{"formula": "BaSr2Zr2SnO9", "sg": "Cmmm", "xc": "MACE-MPA-0 (machine-learned potential)", "remark": "doubtful: the cell and its end members may not have kept one structure", "enthalpy of mixing ΔH_mix from the Cmmm end members Ba3Zr2SnO9 and Sr3Zr2SnO9 [meV atom⁻¹]": 2.373}